First-principles data

Q: What does r2SCAN give for amorphous Fe82B13Nb5 (remark: a learned potential made the glass; some cells are partly ordered)?
A: The phonon heat capacity C_v(100 K) in the harmonic approximation is 0.232 J/(g K), the phonon heat capacity C_v(150 K) in the harmonic approximation is 0.323 J/(g K), the phonon heat capacity C_v(200 K) in the harmonic approximation is 0.375 J/(g K), the phonon heat capacity C_v(250 K) in the harmonic approximation is 0.406 J/(g K), the phonon heat capacity C_v(300 K) in the harmonic approximation is 0.426 J/(g K) and the phonon heat capacity C_v(400 K) in the harmonic approximation is 0.448 J/(g K).